* cubic La2O3 in Ia-3, Pb dopant on a La site, substitutional site 8a, coordination number 6 with O ligands, mean bond length at the site 2.45 Å: DD-RSH-CAM Pb–O nearest-neighbour bond length for charge +1 2.22 Å, Δr(Pb) from the lattice site, q = +1 0.01 Å, Pb–O nearest-neighbour bond length for charge -1 2.56 Å, Δr(Pb) from the lattice site, q = -1 0.03 Å, Pb–O nearest-neighbour bond length for charge -2 2.54 Å, Δr(Pb) from the lattice site, q = -2 0.44 Å